Simulation summary

α-cristobalite SiO₂(101) at a hydroxyl coverage of 4.9 nm⁻² (one OH per silanol Si), reaction O-Si(SiCl3)Cl2* + H2O → O-SiCl2(OH)* + SiHCl3 (co-reactant's ligand exchange; following O-H* + Si2Cl6 → O-Si(SiCl3)Cl2* + HCl; the grafted Si is bonded to one O of the surface; SiCl3 = trichlorosilyl), simulation box cross-sectional area: 1.63 nm2 / r²SCAN+rVV10 (remark: other bonds change too) / ZPE correction to the activation energy relative to the adsorbed state: -0.11 eV / zero-point energy correction to the transition-state energy relative to the separated reactants: 0.00 eV / ΔZPVE from isolated reactants to isolated products: 0.02 eV
Si0.5Ge0.5(100)-(2×1), with one H on each dimer atom, etch step H2O2(g) → H2O (near the surface, with no covalent bond to it) + O (on a further Ge and its neighbour Si), with the surface's Ge-Si parted (the first reaction of H2O2 near the Si-Si back bond of (*GeH)(*Si)2SiH), near the site: one Si that starts bonded to Si at 2.35, Ge at 2.38, Ge at 2.40 and Ge at 2.41 Å, 1.22 nm² cell / r²SCAN+rVV10 (remark: a structure isn't fully relaxed; one random arrangement of the alloy) / zero-point energy correction to the barrier relative to the adsorbed reactant: -0.07 eV / ZPE correction to the transition-state energy relative to the separated reactants: -0.04 eV